Simulation summary

compound, symmetry, system, theory, remark, result
Zn₂SeO, P4̄m2, -, PBEsol+U, -, elastic stiffness constant C13 77.30 GPa; elastic stiffness constant C33 106.8 GPa; elastic stiffness constant C44 39.66 GPa; isotropic Poisson ratio (VRH) 0.332; longitudinal wave speed cL in a polycrystal 4.869 km/s; polycrystalline shear wave velocity 2.444 km/s
BaSnO₃ (barium tin oxide), P4/mmm, in the BaTiO₃ lattice, MS2, doubtful, harmonic mean of the directional hole effective masses 0.939 mₑ
DyCu₃B₂, P6/mmm, -, PET-OMat-S (machine-learned potential), -, bulk modulus K 142 GPa
CaPdCuGa2, I-4m2, -, PET-OMAD-S (machine-learned potential), -, lowest optical-branch frequency at the BZ center (negative for an imaginary mode) 69.52 cm⁻¹
HfTa2Pt2S10, C2/m, +3% biaxial strain in the (001) plane, r2SCAN+D3(BJ), -, a 13.44 angstrom; b-axis length 3.584 angstrom; lattice parameter c 12.88 angstrom; mass density 6.718 g/cc; average nearest-neighbour interatomic distance 2.415 angstrom; shortest bond length from Pt to its first coordination sphere 2.373 angstrom
ZrPtAl, P6̄2m, -, DFT (PBEsol), -, N(E) within ~0.2 eV of EF 0.443 states/eV per atom
Y₈C₂BiPb₃, Amm2, +0.8% isotropic strain within the (001) plane, HSE12s, -, calculated electronic band gap 0.0 eV
Ba₃La₆CoCu₂, P3̄1c, -, hybrid DFT (HSE06), -, calculated electronic band gap 0.0 eV